Calculated properties

formula  system  method  remark  result
amorphous In-Ga oxide (In:Ga = 2:1)  Ga atom (neighbours O at 1.84, 1.89, 1.99, 2.02, 2.11 and 2.24 Å; nearest metal Ga at 2.90 Å; 2.59 Å from the defect) at interstitial H (charge +1; as a hydroxyl; nearest metals Ga at 2.6 Å, In at 2.7 Å, In at 2.8 Å, In at 2.8 Å and Ga at 3.1 Å)  HSE06 on r2SCAN geometries  such values missed their lab check; a learned potential made the glass  ⁷¹Ga NMR quadrupolar coupling parameter C_Q 20.7 MHz; asymmetry parameter of the nuclear quadrupole interaction 0.65
single S atom inserted into amorphous Ti35Al15N50  mean over configurations, highest saddle point along the easiest infinite (percolating) pathway  DFT-r2SCAN  a learned potential made the glass  r_min from S to the host 2.09 Å; Nc of S 5.3